Calculated properties

hydroxylated monoclinic HfO2(-111), with 2.3 terminal OH and 2.3 bridging OH per nm², Hf atom (in C10H10ClHf; bonded to 10 C and Cl, and to O of the surface) of the adsorbed product of the step O-H* + HfCp2Cl2 → O-Hf(C5H5)2Cl* + HCl, coverage 0.76 per nm²
functional: HSE06 ΔSCF on r2SCAN+rVV10 geometries
remark: its lab check passed, but had no case like this; the product may have lower forms; less sure for a transition metal in a compound
E_B(Hf 4f7/2) − E_B(substrate Hf 4f7/2): 0.03 eV